Calculated properties

Q: What does r2SCAN give for orthorhombic Sc3AlO6 (scandium aluminum oxide) (Cmc21, No. 36)?
A: The magnetization M is 0.00 μB/atom.

Q: What does r2SCAN give for cubic Hf2CoIn intermetallic (Fm-3m, No. 225)?
A: The magnetization M is 0.00 μB/atom.